DFT results

intermetallic PtNi4 (I4/m)
functional: PBEsol
volume: 11.4 Å³/atom